formula, method, remark, "Zr interstitial/interstitialcy migration energy, [23̄0] direction [eV]"
Zr diffusion along the Σ13 (320)[001] symmetric tilt grain boundary in fcc Cu, DFT-PBEsol, the same calculation in r2SCAN missed its lab check; may depend on the cell's width, 2.28